Computed values

Formula & Symmetry & Case & Theory & Remark & Result \\
\hline
amorphous In-Ga-Zn-O (In:Ga:Zn = 1:1:4) & - & O atom (of those within 4 Å) whose 1s level changes most at an O vacancy (charge 0) & r²SCAN with a full core hole & such values missed their lab check; a learned potential made the glass; some sites may ionize in a larger cell; some sites include a lasting rearrangement of the glass & site-averaged O K-edge onset shift ΔE$_{onset}$ (16 sites, relative to the same atom in the defect-free cell) -0.25 eV; shift of the O K-edge absorption threshold with respect to the same atom in the absence of the defect, minimum across 16 sites -0.70 eV; edge-onset shift ΔE in the O K-edge absorption spectrum versus the same atom in the defect-free host, highest of 16 sites 0.30 eV; O K-edge NEXAFS onset shift scatter (1σ, N = 16 sites) 0.28 eV; mean shift of the O K-edge absorption onset for the 4 sites coordinated by 1 Ga and 3 Zn, relative to the same atom in the defect-free structure -0.12 eV; shift of the onset of the O K-edge absorption (relative to the same atom without the defect, mean over the 4 sites where it's bonded to 4 Zn) -0.34 eV \\
Rh(PF$_3$)$_3$* → Rh(PF$_3$)$_2$* + PF$_3$* on Rh(111) & - & - & harmonic transition-state theory on RPBE//rev-vdW-DF2 & the path may not begin at the reactant's pose; no saddle, as the path falls straight to the products & 300 °C reverse rate constant per site at unit coverages, log10(k/s⁻¹) 7.8 \\
coherent rutile TiO$_2$/ZrO$_2$ multilayer with periodic (100) stacking & - & 2 and 2 cation planes in turn, stress-free, space group Pc, the ideal rutile cell's axes, single domain at 0 K and fixed strain & DFT-LDA & the same calculation in r2SCAN+rVV10 missed its lab check; the cell is polar, so this may be a frozen ferroelectric's response; undoped rutile TiO2 comes out much too soft & ε$_r$ (E ⊥ layers, between ±1 MV/cm) 43.4; field-induced out-of-plane polarization at 1 MV/cm 3.75 μC cm⁻²; dielectric energy density under a field of 1 MV/cm applied normal to the layers 1.88 J/cm³ \\
hydroxylated m-HfO$_2$($\bar{1}$11) with terminal and bridging OH coverages of 2.3 and 2.3 nm⁻² & - & Si atom (in C3H9Si; bonded to 3 C, and to O of the surface) of the adsorbed product of the step O-H* + SiMe3Cl → O-SiMe3* + HCl, coverage 0.76 per nm² & r²SCAN ΔSCF on r²SCAN+rVV10 geometries & its lab check passed, but had no case like this; the product may have lower forms & Si 2p3/2 core-level binding energy (CLBE, from the surface's pre-adsorption vacuum level, aligned to one measured peak) 105.39 eV \\
clean C54-TiSi$_2$(001) & - & C atom (bonded to 3 H and C; C-C 1.52 Å) of intact adsorbed acetylacetone (enol), coverage 0.64 per nm² & r²SCAN ΔSCF on r²SCAN+rVV10 geometries & not checked against measurements; the thin slab distorts; the surface is metastable, as it has a lower form & core-level C 1s binding-energy shift (relative to C bonded to 3 H and C in gaseous Hacac, 1.49 Å from its heavy neighbour, after adding the adsorbate-free surface's work function) -2.21 eV; initial-state part of the C 1s shift (relative to C bonded to 3 H and C in gaseous Hacac, 1.49 Å from its heavy neighbour, after adding the adsorbate-free surface's work function) 0.28 eV; final-state (screening) part of the C 1s shift (relative to C bonded to 3 H and C in gaseous Hacac, 1.49 Å from its heavy neighbour, after adding the adsorbate-free surface's work function) -2.49 eV \\
amorphous Si2N2O & - & reaction Si-O + HCl → Si-Cl + H-O of one molecule with one Si-O bond, at one 1.6 Å bond picked as typical, with the attacked Si bonded to 3 O and 1 N, and the leaving O to 2 Si at an angle of 145° to the bond & transition-state theory on r²SCAN+rVV10 & not checked against measurements; a learned potential made the glass; other bonds change too; the attacked bond doesn't fully break; no tunnelling or back reaction & log10(A/s⁻¹) at 900 °C (ZPE term included in A) 12.9 \\
amorphous Ga-Zn oxide (Ga:Zn = 1:5) & - & O atom (neighbours Ga at 1.88 Å (which has 4 O), Zn at 1.98 Å (4 O), Zn at 2.01 Å (5 O); 2.98 Å from the defect) at an O vacancy holding one H (charge +1; as H on metal; the missing O was bonded to 2 Ga and 1 Zn; nearest metals Ga at 1.7 Å, Zn at 1.8 Å, Ga at 3.0 Å, Zn at 3.5 Å and Zn at 3.5 Å) & HSE06 on r²SCAN geometries & such values missed their lab check; a learned potential made the glass; includes a lasting rearrangement of the glass & NQCC C_Q for ¹⁷O 5.45 MHz; asymmetry η$_Q$ of the quadrupole coupling tensor 0.34 \\
CoSi & P2$_1$3 & freestanding NW (wire axis ∥ [110], D = 0.81 nm), 30 atoms per repeat, as Co15Si15 & PBEsol on rescaled r²SCAN geometries & - & maximum atomic magnetic moment 1.24 μB; minimum atomic magnetic moment m$_{min}$ (negative when opposite to the largest moment) -0.15 μB; signed sum of atomic magnetic moments in the 30-atom cell 5.29 μB \\
TaSi$_2$ & P6$_2$22 & Mn impurity, rich limits set by the pure elements or spontaneous vacancies, ignoring other compounds & optB86b-vdW on r²SCAN geometries & the same calculation in r2SCAN missed its lab check; this route is in doubt & Ta-rich equilibrium activation enthalpy of diffusion via V_Ta, with its most stable site as the zero of energy 9.26 eV; equilibrium activation energy for diffusion by the Ta vacancy mechanism, relative to its most stable site (Si-rich limit) 7.06 eV \\
neutral N atom interacting with a neutral La atom in vacuum & - & lowest electronic state found, relative to the separate atoms & scalar-relativistic LDA & not checked against measurements & V(r = 0.2 Å) 7209.4 eV; V(r = 0.25 Å) 4429.1 eV; V(r = 0.3 Å) 2915.2 eV; V(r = 0.35 Å) 2024.5 eV; V(r = 0.4 Å) 1447.4 eV; V(r = 0.45 Å) 1047.6 eV \\
bare ($\bar{1}$11) surface of the monoclinic polymorph of ZrO$_2$ & - & ordered monolayer of the phosphonic acid C12H27O3P (R-PO(OH)2 → RPO3H* + H*, R = dodecyl, H* on a surface anion), 4.51 molecules per nm², 2 per cell & BEEF-vdW on rev-vdW-DF2 geometries & this kind of calculation missed its lab check; such changes were mostly too negative; a proton has passed between the heads, so the equation gives their average form & ΔWF upon coating (vacuum-level offset, band bending not included) -0.95 eV \\
aqueous equilibrium [Ru(H2O)6]³⁺ + P2O7⁴⁻ ⇌ [Ru(P2O7)(H2O)4]⁻ + 2 H2O & - & ligand, in any protonation state: pyrophosphate & ωB97M-V/SMD//B3LYP-D4 with 12 explicit outer waters & this method missed its lab check; the method's mean absolute error on like measurements is 1.8 log units & log10 of the stability constant at 25 °C 19.2; ΔG° of reaction at 25 °C -109.8 kJ mol⁻¹ \\
α-Al$_2$O$_3$ & R$\bar{3}$c & point defect H$_\text{i}$, net spin 0 μB at charge +1 and 1 μB at charge 0 & HSE & one charge is never the lowest (negative U); such energies were too low in their lab check & vertical defect-to-conduction-band transition energy, initial charge 0 6.25 eV; E$_{em}$^vert (h⁺ capture, initial q = 0) 1.86 eV \\
gaseous YH2(NH2) & - & name: amidodihydridoyttrium & ωB97M-V without VV10//ωB97X-D3(BJ) & not checked against measurements & orientationally averaged static electronic polarizability 8.84 Å3 \\
ordered Hf$_{0.5}$Zr$_{0.5}$O$_2$ & Pc & point defect Mn$_\text{Hf}$, net spin 3 μB at charge 0 and 4 μB at charge -1 & HSE & such values missed their lab check & lattice relaxation energy in charge state 0, starting from the relaxed structure of charge state -1 1.30 eV; Huang–Rhys factor S for relaxation in charge state 0 from the geometry of charge state -1 29; effective vibrational quantum ħΩ at charge 0 along the generalized coordinate Q between charge states 0 and -1 39 meV; lattice relaxation energy in charge state -1, starting from the relaxed structure of charge state 0 1.58 eV; Huang–Rhys factor S for relaxation in charge state -1 from the geometry of charge state 0 42; effective vibrational quantum ħΩ at charge -1 along the generalized coordinate Q between charge states 0 and -1 33 meV \\
WBr adsorbed on Si-terminated tetragonal WSi2(112) & - & - & r²SCAN+rVV10//rev-vdW-DF2 & the same calculation in rev-vdW-DF2 missed its lab check & formation energy w.r.t. W(s) + HBr(g) + H$_2$(g) -1.26 eV \\
reaction Mo((CH3)3CN)2Cl2* → Mo(CH3C(CH2)(CH3)N)((CH3)3CN)Cl2* + H* on Mo(110) precovered with 6.8 N per nm² & - & 1.75 nm² cell & rev-vdW-DF2 & this method missed its lab check on clean surfaces' barriers; the surface itself rearranges; the layer rearranges into a higher form than its reference, and a lower one may exist; the clean surface's cell may differ in width & ΔE$_{TS}$ relative to the clean surface (gas-phase reference for both) 2.55 eV \\
amorphous TiO$_2$ surface with an OH density of 4.1 nm⁻² & - & reaction O-H* + HfCp2Me2 → O-Hf(C5H5)Me2* + CpH (HfCp2Me2 = bis(cyclopentadienyl)dimethylhafnium), 1.46 nm² cell, gas at 10 Pa & transition-state theory on r²SCAN+rVV10 & this method missed its lab check on sticking probabilities; one patch of a glass that a learned potential made; with estimated vibrations & log10 of the pre-exponential factor for the reaction from the adsorbed state in s⁻¹ at 250 °C 11.8; log10 k$_{fwd}$ (k$_{fwd}$ in s⁻¹, adsorbed reactant) at 250 °C 1.3 \\
Al at the Rh(111)/bcc Ta(110) coincidence interface & - & one solute atom per 0.75 nm², matched at 6:5 surface cells, rotated by 19.5°, Ta strained by -0.4% and -2.4% & RPBE & the same calculation in r2SCAN missed its lab check; an idealized interface, with no sites tried inside the Ta; the conductor would break within itself first & ΔW$_{sep}$ per solute atom (Rice-Wang), solute on the Ta fracture surface, negative for embrittlement 1.85 eV \\
dissociation of adsorbed AlF$_2$I into adsorbed AlF$_2$ and I on the Al/Ni-terminated NiAl(110) surface & - & - & r²SCAN+rVV10//rev-vdW-DF2 & this method puts whole depositions too far uphill; a bond is so stretched that an adsorbate may be little more than its pieces & ΔE$_{rxn}$ (species adsorbed separately) -0.06 eV \\
C36 TaZn2 & P63/mmc & - & rev-vdW-DF2 & - & ω$_{max}$ (no LO–TO splitting) 326 cm-1; phonon zero-point energy 0.029 eV per atom; phonon entropy at 298 K per mole of formula units 103.1 J/(mol K) \\
gaseous tBu & - & name: tert-butyl radical & r²SCAN-D4//ωB97X-D3(BJ) & not checked against measurements & IE_v 7.17 eV \\
substitutional N at the O site in amorphous InGaZnO$_4$ quenched at 270 K/ps & - & at an O site originally bonded to Ga at 1.84 Å, Zn at 1.98 Å, Zn at 2.15 Å, In at 2.20 Å, Fermi level at the conduction band minimum, against ½N2 and ½O2 & DD-PBE0 & a learned potential made the glass; not checked against measurements, and a related check on crystals missed; a single hole may be bound too weakly; one site in one model & E$_{form}$, charge state 0 4.76 eV \\
the third transition state in the aqueous cleavage of the B-O bond of B(OH)2-OPO(OH)2 (a cluster model of borophosphosilicate glass) by OH⁻ & - & 3 further explicit waters, etchant at 1 mol/L, associative path; at this point: B-O breaks & ωB97M-V/SMD//B3LYP-D4 & - & Wiberg bond index (WBI) for the B-O bond to the departing group 0.32; central B atomic charge (IAO) 0.91 e; leaving-oxygen IAO charge -1.01 e \\